Relaxed structures from a DFT study of CH adsorbed on Al-terminated Al3Ti(110) precovered with 10.7 C per nm²

They can include metastable forms and reference structures, such as a clean host or a free molecule. Learned potentials proposed many of the starting structures, and made any amorphous part.

A slab (Al66C16HTi18), relaxed in rev-vdW-DF2 with the first 48 atoms held:
101
Lattice="10.842 0 0 -2.7105 12.9145 0 0 0 25" pbc="T T F"
Al 1.355 2.152 6
Al 4.066 2.152 6
Al 6.776 2.152 6
Al 9.487 2.152 6
Al -1.355 6.457 6
Al 1.355 6.457 6
Al 4.066 6.457 6
Al 6.776 6.457 6
Al -1.355 10.762 6
Al 1.355 10.762 6
Al 4.066 10.762 6
Al 6.776 10.762 6
Al 0 0 7.355
Ti 2.711 0 7.355
Al 5.421 0 7.355
Ti 8.132 0 7.355
Ti 0 4.305 7.355
Al 2.71 4.305 7.355
Ti 5.421 4.305 7.355
Al 8.132 4.305 7.355
Al 0 8.61 7.355
Ti 2.711 8.61 7.355
Al 5.421 8.61 7.355
Ti 8.131 8.61 7.355
Al 1.355 2.152 8.71
Al 4.066 2.152 8.71
Al 6.776 2.152 8.71
Al 9.487 2.152 8.71
Al -1.355 6.457 8.71
Al 1.355 6.457 8.71
Al 4.066 6.457 8.71
Al 6.776 6.457 8.71
Al -1.355 10.762 8.71
Al 1.355 10.762 8.71
Al 4.066 10.762 8.71
Al 6.776 10.762 8.71
Ti 0 0 10.066
Al 2.711 0 10.066
Ti 5.421 0 10.066
Al 8.132 0 10.066
Al 0 4.305 10.066
Ti 2.71 4.305 10.066
Al 5.421 4.305 10.066
Ti 8.132 4.305 10.066
Ti 0 8.61 10.066
Al 2.711 8.61 10.066
Ti 5.421 8.61 10.066
Al 8.131 8.61 10.066
Al 6.627 2.081 11.282
Al 6.646 6.498 11.334
Al 3.979 2.196 11.406
Al 1.401 6.379 11.407
Al 1.378 10.746 11.425
Al 4.104 10.798 11.417
Al 6.797 10.801 11.38
Al 1.339 2.07 11.483
Al 9.345 2.231 11.528
Al -1.377 6.653 11.538
Al -1.368 10.548 11.468
C 9.415 4.434 11.61
Al 4.057 6.787 11.623
Al 4.953 0.158 12.718
Ti 5.698 4.225 12.672
Al 0.272 8.567 12.737
Ti 7.888 0.004 12.757
Al 10.563 0.158 12.876
Al 2.821 4.367 12.908
Ti 0.136 4.126 12.971
Al 5.404 8.999 13.004
C 3.217 1.248 13.224
Ti -0.278 12.207 13.319
C 1.372 5.707 13.392
C 6.747 5.875 13.358
C 1.589 11.288 13.424
C 9.14 1.582 13.491
Al 8.302 4.623 13.475
C -1.301 7.54 13.461
C 4.057 7.649 13.63
C 4.568 10.942 13.613
Al 7.651 7.504 13.66
Ti 2.872 9.685 13.765
Al 7.301 2.278 13.911
C 7.158 9.325 13.957
Al 1.606 1.891 14.204
C 4.356 4.195 14.178
C 6.042 0.872 14.345
Al 4.545 2.242 14.328
Al 5.005 6.072 14.333
Al 2.311 7.128 14.273
Ti -1.724 9.524 14.316
Al 6.501 11.113 14.353
Al -0.226 6.291 14.537
C 1.158 8.637 14.603
C 9.851 4.492 14.68
Al 3.267 11.93 14.873
Al 9.946 2.577 15.049
C -0.887 11.248 15.093
Al 0.872 10.489 15.194
Al -2.292 12.54 15.421
C 0.539 1.542 15.887
H 0.93 1.872 16.861

A slab (Al66C16HTi18), relaxed in rev-vdW-DF2 with the first 48 atoms held:
101
Lattice="10.842 0 0 -2.7105 12.9145 0 0 0 25" pbc="T T F"
Al 1.355 2.152 6
Al 4.066 2.152 6
Al 6.776 2.152 6
Al 9.487 2.152 6
Al -1.355 6.457 6
Al 1.355 6.457 6
Al 4.066 6.457 6
Al 6.776 6.457 6
Al -1.355 10.762 6
Al 1.355 10.762 6
Al 4.066 10.762 6
Al 6.776 10.762 6
Al 0 0 7.355
Ti 2.711 0 7.355
Al 5.421 0 7.355
Ti 8.132 0 7.355
Ti 0 4.305 7.355
Al 2.71 4.305 7.355
Ti 5.421 4.305 7.355
Al 8.132 4.305 7.355
Al 0 8.61 7.355
Ti 2.711 8.61 7.355
Al 5.421 8.61 7.355
Ti 8.131 8.61 7.355
Al 1.355 2.152 8.71
Al 4.066 2.152 8.71
Al 6.776 2.152 8.71
Al 9.487 2.152 8.71
Al -1.355 6.457 8.71
Al 1.355 6.457 8.71
Al 4.066 6.457 8.71
Al 6.776 6.457 8.71
Al -1.355 10.762 8.71
Al 1.355 10.762 8.71
Al 4.066 10.762 8.71
Al 6.776 10.762 8.71
Ti 0 0 10.066
Al 2.711 0 10.066
Ti 5.421 0 10.066
Al 8.132 0 10.066
Al 0 4.305 10.066
Ti 2.71 4.305 10.066
Al 5.421 4.305 10.066
Ti 8.132 4.305 10.066
Ti 0 8.61 10.066
Al 2.711 8.61 10.066
Ti 5.421 8.61 10.066
Al 8.131 8.61 10.066
Al 1.244 2.087 11.274
Al 6.676 2.063 11.329
Al 1.355 10.719 11.304
Al 4.033 10.671 11.262
Al 6.771 10.814 11.32
Al 3.933 2.212 11.436
Al 6.742 6.48 11.437
Al -1.319 10.862 11.356
Al 9.4 2.117 11.53
Al 1.36 6.524 11.452
Al 4.078 6.688 11.538
C 9.486 4.327 11.557
Al -1.345 6.609 11.573
Al 5.192 0.258 12.791
Ti 5.621 4.137 12.799
Ti 0.349 4.201 12.809
Al 7.844 12.913 12.836
Al 5.37 8.762 12.944
Ti 8.327 9.125 12.94
Ti 5.154 12.525 12.852
Al 0.104 8.78 13.016
Ti -0.133 12.68 13.149
Al 2.941 4.722 13.181
Al 8.371 4.312 13.308
C 6.88 5.665 13.335
C 8.964 1.259 13.398
C 3.812 1.587 13.384
C -1.109 10.616 13.41
C 1.345 5.904 13.475
C -1.371 7.407 13.494
C 4.101 7.41 13.505
Ti 2.788 10.382 13.796
Al 2.037 2.264 13.856
Al 7.232 1.976 14.083
Al 2.321 7.431 14.165
C 0.954 0.665 14.332
C 6.869 8.859 14.264
C 1.65 11.931 14.27
C 4.451 4.368 14.449
Al 7.723 7.095 14.404
C 4.624 11.275 14.435
Al 10.288 2.174 14.504
C 9.961 4.122 14.503
Al -0.353 6.043 14.511
Al 5.206 6.15 14.484
C 1.403 9.035 14.524
Al 6.47 10.694 14.79
Al 4.67 2.507 14.914
Al 0.338 10.587 14.972
Al -1.995 11.716 15.135
Al 3.351 12.597 15.216
C 6.165 1.556 15.75
H 6.591 1.915 16.698

A slab (Al66C16HTi18), relaxed in rev-vdW-DF2 with the first 48 atoms held:
101
Lattice="10.842 0 0 -2.7105 12.9145 0 0 0 25" pbc="T T F"
Al 1.355 2.152 6
Al 4.066 2.152 6
Al 6.776 2.152 6
Al 9.487 2.152 6
Al -1.355 6.457 6
Al 1.355 6.457 6
Al 4.066 6.457 6
Al 6.776 6.457 6
Al -1.355 10.762 6
Al 1.355 10.762 6
Al 4.066 10.762 6
Al 6.776 10.762 6
Al 0 0 7.355
Ti 2.711 0 7.355
Al 5.421 0 7.355
Ti 8.132 0 7.355
Ti 0 4.305 7.355
Al 2.71 4.305 7.355
Ti 5.421 4.305 7.355
Al 8.132 4.305 7.355
Al 0 8.61 7.355
Ti 2.711 8.61 7.355
Al 5.421 8.61 7.355
Ti 8.131 8.61 7.355
Al 1.355 2.152 8.71
Al 4.066 2.152 8.71
Al 6.776 2.152 8.71
Al 9.487 2.152 8.71
Al -1.355 6.457 8.71
Al 1.355 6.457 8.71
Al 4.066 6.457 8.71
Al 6.776 6.457 8.71
Al -1.355 10.762 8.71
Al 1.355 10.762 8.71
Al 4.066 10.762 8.71
Al 6.776 10.762 8.71
Ti 0 0 10.066
Al 2.711 0 10.066
Ti 5.421 0 10.066
Al 8.132 0 10.066
Al 0 4.305 10.066
Ti 2.71 4.305 10.066
Al 5.421 4.305 10.066
Ti 8.132 4.305 10.066
Ti 0 8.61 10.066
Al 2.711 8.61 10.066
Ti 5.421 8.61 10.066
Al 8.131 8.61 10.066
Al 6.675 2.06 11.285
Al 4.081 2.266 11.288
Al -1.459 10.778 11.331
Al 6.672 10.798 11.319
Al 3.992 10.735 11.361
Al 1.252 10.77 11.396
Al 1.456 2.042 11.519
Al 9.434 2.104 11.531
Al 1.331 6.431 11.464
Al 6.679 6.518 11.468
Al 9.415 6.504 11.46
Al 4.021 6.642 11.538
C 9.465 4.25 11.626
Al 4.802 0.086 12.592
Ti 5.705 4.159 12.702
C 3.185 1.311 12.834
Al 2.821 4.422 12.826
Ti 8.103 8.885 12.802
Ti 4.96 12.753 12.78
Al -0.145 8.563 12.852
Al 7.672 12.781 12.948
Ti 0.18 4.028 13.025
Al 5.25 8.743 13.019
Ti 2.588 9.27 13.229
Ti -0.465 12.387 13.282
C 8.976 1.296 13.403
Al 8.317 4.535 13.361
C 1.292 5.632 13.389
C 6.701 5.737 13.441
C 9.262 7.204 13.385
C -1.413 10.402 13.35
C 3.865 7.434 13.53
C 4.365 10.638 13.532
C 1.385 11.291 13.495
Al 7.274 2.157 13.957
C 4.289 4.098 14.129
C 5.978 0.706 14.231
Al 1.921 2.046 14.209
Al 4.528 2.137 14.252
C 6.785 8.827 14.273
Al 4.911 5.976 14.39
Al 2.217 6.97 14.442
Al 6.269 10.7 14.393
Al -0.326 6.187 14.498
C 1.066 8.529 14.489
C 0.781 0.436 14.556
Al 10.263 2.024 14.629
Al 7.596 7.079 14.557
Al 3.042 11.696 14.581
C 9.81 4.189 14.745
Al 0.208 10.248 14.813
Al -2.184 11.435 15.206
H 9.388 4.158 15.764

A slab (Al66C15Ti18), relaxed in rev-vdW-DF2 with the first 48 atoms held:
99
Lattice="10.842 0 0 -2.7105 12.9145 0 0 0 25" pbc="T T F"
Al 1.355 2.152 6
Al 4.066 2.152 6
Al 6.776 2.152 6
Al 9.487 2.152 6
Al -1.355 6.457 6
Al 1.355 6.457 6
Al 4.066 6.457 6
Al 6.776 6.457 6
Al -1.355 10.762 6
Al 1.355 10.762 6
Al 4.066 10.762 6
Al 6.776 10.762 6
Al 0 0 7.355
Ti 2.711 0 7.355
Al 5.421 0 7.355
Ti 8.132 0 7.355
Ti 0 4.305 7.355
Al 2.71 4.305 7.355
Ti 5.421 4.305 7.355
Al 8.132 4.305 7.355
Al 0 8.61 7.355
Ti 2.711 8.61 7.355
Al 5.421 8.61 7.355
Ti 8.131 8.61 7.355
Al 1.355 2.152 8.71
Al 4.066 2.152 8.71
Al 6.776 2.152 8.71
Al 9.487 2.152 8.71
Al -1.355 6.457 8.71
Al 1.355 6.457 8.71
Al 4.066 6.457 8.71
Al 6.776 6.457 8.71
Al -1.355 10.762 8.71
Al 1.355 10.762 8.71
Al 4.066 10.762 8.71
Al 6.776 10.762 8.71
Ti 0 0 10.066
Al 2.711 0 10.066
Ti 5.421 0 10.066
Al 8.132 0 10.066
Al 0 4.305 10.066
Ti 2.71 4.305 10.066
Al 5.421 4.305 10.066
Ti 8.132 4.305 10.066
Ti 0 8.61 10.066
Al 2.711 8.61 10.066
Ti 5.421 8.61 10.066
Al 8.131 8.61 10.066
Al 6.67 2.062 11.3
Al 4.078 2.253 11.31
Al -1.463 10.781 11.309
Al 6.657 10.82 11.313
Al 9.41 6.462 11.379
Al 1.264 10.766 11.387
Al 3.984 10.761 11.386
Al 1.447 2.056 11.503
Al 9.394 2.096 11.519
Al 1.306 6.371 11.507
Al 6.671 6.511 11.496
Al 3.997 6.597 11.537
C 9.453 4.225 11.638
Al 4.851 0.056 12.608
Ti 5.727 4.182 12.71
Al -0.205 8.644 12.734
Al 2.74 4.321 12.844
Ti 8.032 8.93 12.764
Ti 5.023 12.798 12.8
C 3.238 1.277 12.901
Al 7.729 12.801 12.916
Al 5.242 8.723 13.038
Ti 0.068 3.902 13.127
C 9.17 7.29 13.177
Ti 2.568 9.228 13.203
Ti -0.421 12.347 13.249
C -1.37 10.349 13.319
C 9.111 1.338 13.443
Al 8.354 4.638 13.44
C 1.184 5.505 13.497
C 6.685 5.755 13.518
C 3.846 7.412 13.52
C 4.359 10.599 13.514
C 1.427 11.232 13.536
Al 7.383 2.201 13.98
C 4.258 4.079 14.103
C 6.064 0.712 14.213
Al 1.876 1.967 14.207
Al 4.577 2.13 14.235
C 6.78 8.834 14.31
Al 4.879 5.952 14.395
Al -0.361 6.542 14.392
Al 2.224 6.885 14.412
C 0.909 8.322 14.447
Al 6.214 10.695 14.411
C 0.864 0.248 14.526
Al 7.657 7.111 14.569
Al 3.093 11.684 14.593
Al 0.239 10.142 14.805
Al 10.31 1.723 14.952
Al -2.157 11.246 15.104
